Calculated properties

When AsGa$_5$P$_2$Sb$_2$ in Cm (-3% uniaxial strain along [001]) is calculated with SevenNet-0 (machine-learned potential), the V/N is 24.2 Å³/atom. We ran GGA-PBE on C$_2$GaNb in P3m1 and found that its density is 5.621 g/cm3, its avg. NN distance r$_{NN}$ is 2.030 Å, its cell length a is 3.410 Å, its unit-cell parameter c is 16.43 Å and its average of the 4 shortest interatomic distances from the Nb site is 2.068 Å. When AsCd$_6$P$_3$ in R$\bar{3}$m is calculated with MS2 (remark: doubtful), the density of states N(E) averaged over approximately E$_F$ ± 0.2 eV is 0.086 states/eV per atom. We ran HSE06@PBE on cubic perovskite cesium cadmium fluoride in Pm$\bar{3}$m (+1.2% uniaxial strain along [001]) and found that its computed energy gap is 5.27 eV.